N3 S1 Sc4 (space group C2/m) by DFT (r2SCAN) => enthalpy of formation -2.1 eV per atom
Cl2 I1 Li1 (space group R-3m) by r2SCAN+rVV10 => enthalpy of formation -1.1 eV per atom